First-principles data

When bis(cyclopentadienyl)ruthenium adsorbed on bare noncrystalline HfO2 (1.19 nm² of surface per supercell) is calculated with r²SCAN+rVV10 (remark: one patch of a glass that a learned potential made), the shortest distance from the molecule's C to the surface's Hf is 2.67 Å and the net Bader charge of the adsorbed molecule is 0.08 e.
When the reaction C4H9S* + H* → BuSH at a full inhibitor layer of butanethiol (bound by BuSH + OH* → C4H9S* + H2O; 5.8 per nm²) on La2O3(0001) (hexagonal, hydroxylated, 10.0 OH/nm²) (1.20 nm² of surface per supercell) is calculated with HSE06-D3(BJ)//r²SCAN+rVV10 (remark: r2SCAN+rVV10 missed its lab check on layers' densities and losses; the slab has a lower form; the surface has many forms, and lower ones may exist), the activation barrier is 0.93 eV, the reaction energy (to the adsorbed products) is 0.85 eV, the reaction energy (to the separated products) is 1.79 eV and the desorption energy of the gaseous product is 0.93 eV.
We ran rev-vdW-DF2//r²SCAN+rVV10 on an inhibitor layer of butylphosphonic acid (bound by BuPO3H2 + OH* → PC4H10O3* + H2O) on disordered RuO2 layer on Ru(0001), with 3.8 OH per nm² (a model of ruthenium's native oxide) (1.57 nm² of surface per supercell) (remark: r2SCAN+rVV10 missed its lab check on layers' densities and losses; its electronic state is in doubt; one patch of a glass that a learned potential made; sensitive to the site) and found that its reaction energy per added molecule (from 0 to 0.6 per nm²) is -1.62 eV.
We ran transition-state theory on HSE06-D3(BJ)//r²SCAN+rVV10 on the reaction Ru(EtCp)* + H2 → RuH(EtCp)* + H* (with that H on an atom that held the fragment) on AlN(0001), with NH2 on three in four of the top Al atoms and NH3 on the rest, carrying the product of N-H* + Ru(EtCp)(NC4H4) → N-Ru(EtCp)* + pyrrole (1.00 nm² supercell, gas pressure 10 Pa) (remark: not checked against measurements; the polar slab has an unscreened field; the precursor's own reaction is doubtful) and found that its Arrhenius activation energy of the reaction from the adsorbed state (250 °C) is 0.89 eV, its log10 of the rate constant of the reaction from the adsorbed state in s⁻¹ (250 °C) is 1.6, its log10 of the reverse rate constant in s⁻¹ (250 °C) is 4.3 and its log10 of the forward rate per site in s⁻¹, ignoring the reverse reaction (250 °C) is -5.8.